F-terminated amorphous HfO$_{2}$ (6.7 F nm⁻²), reaction F* + HfCl4 → Cl* + HfFCl3, 10 Pa gas pressure, 1.19 nm² cell / transition-state theory on HSE06-D3(BJ)//r2SCAN+rVV10 (remark: r2SCAN+rVV10 missed its lab check on sticking probabilities; includes a rearrangement of the surface; one patch of a glass that a learned potential made; the saddle may be that of another motion; the slab has a lower form) / Arrhenius activation energy referenced to the adsorbed state at 250 °C: 0.76 eV / log10 k$_{fwd}$ (k$_{fwd}$ in s⁻¹, adsorbed reactant) at 250 °C: 5.5 / log10 of the site-normalized forward reaction rate in s⁻¹ at 250 °C, treating the reaction as irreversible: 4.1
bare (0001) face of ruthenium, reaction Hf(NMe2)4 → C8H23HfN4* + H* (by C-H scission; Hf(NMe2)4 = tetrakis(dimethylamido)hafnium) at a full inhibitor layer of diethyl disulfide (bound by Et2S2 → 2 C2H5S*; 2.5 per nm²), 10 Pa gas pressure, 1.57 nm² cell / transition-state theory on rev-vdW-DF2//r2SCAN+rVV10 (remark: not checked against measurements; the inhibitors move aside, over an unknown barrier; with estimated vibrations) / Arrhenius activation energy referenced to the adsorbed state at 250 °C: 1.07 eV / log10 k$_{fwd}$ (k$_{fwd}$ in s⁻¹, adsorbed reactant) at 250 °C: -1.7 / log10 of the rate constant of the reverse reaction in s⁻¹ at 250 °C: 10.9 / lg of the reactive collision probability at the surface at 250 °C: -16.2